r²SCAN+rVV10 predicts that orthorhombic Tl₅SrTiVS₈ [P2₁2₁2, No. 18] has a net moment of 0.00 μB per atom.
HSE06 gives orthorhombic Be₂AlPSe₂ [Cmc2₁, No. 36] a calculated least direct gap of 3.50 eV, a calculated band gap with spin-orbit coupling of 3.30 eV, a density of 3.55 g/cm³ and an energy above competing phases of 45 meV/atom.
r²SCAN gives cubic Ca₂FePdH₆ [Fm3̄m, No. 225] a density of 4.44 g/cm³, an energy above competing phases of 79 meV/atom and a cohesive energy of 3.18 eV/atom.
r²SCAN predicts that TiCuIn [F-43m] has a density of 6.94 g/cm³ and a cohesive energy of 3.78 eV/atom.
r²SCAN gives double perovskite Ba2YSbO6 [Fm-3m] a shear modulus of 86 GPa and a Young's modulus of 216 GPa.
r²SCAN+U gives Nb3V3O8 [Cm] a net moment of 0.00 μB per atom.
r²SCAN+U gives rhombohedral CuBe₄CoO₆ [R3m, No. 160] a lattice thermal conductivity along a at 300 K by the Boltzmann equation in r2SCAN+U of 157.45 W/(m K), a lattice thermal conductivity along b at 300 K by the Boltzmann equation in r2SCAN+U of 157.45 W/(m K), a lattice thermal conductivity along c at 300 K by the Boltzmann equation in r2SCAN+U of 32.33 W/(m K), a lattice thermal conductivity in its best direction at 300 K by the Boltzmann equation in r2SCAN+U of 157.45 W/(m K), a free path beyond which half of the heat is carried at 300 K by the Boltzmann equation in r2SCAN+U of 70.8 nm and a mean lattice thermal conductivity with one isotope of each element at 300 K by the Boltzmann equation in r2SCAN+U of 119.61 W/(m K).
r²SCAN predicts that the (11-20) surface of Ca2Cu9Au [P-6m2] has a work function of 3.91 eV.
PBEsol gives a (0001)-oriented surface of rhombohedral Mg₂Rh₃Sb [R3̄m, No. 166] a work function of 4.11 eV.
r²SCAN gives rock-salt CsI a net moment of 0.00 μB per atom.
Boltzmann equation in r²SCAN+rVV10 gives InGa2N3 [Cmc21] (temperature: 300) a mean lattice thermal conductivity in r2SCAN with dispersion forces at 300 K of 68.3 W/(m K), a lattice thermal conductivity in its worst direction at 300 K by the Boltzmann equation in r2SCAN of 64.51 W/(m K), a ratio of the best direction's lattice thermal conductivity to the worst's at 300 K by the Boltzmann equation in r2SCAN of 1.10, a mean width of the phonons, as a share of their frequency, at 300 K by the Boltzmann equation in r2SCAN of 0.25 % and a share of the lattice thermal conductivity that is tunnelling between modes at 300 K by the Boltzmann equation in r2SCAN of 0.19 %.
Meep, on r²SCAN with the gap of HSE06 predicts that zincblende MgTe has an efficiency of a flat lens's zone at 532 nm of 54 %.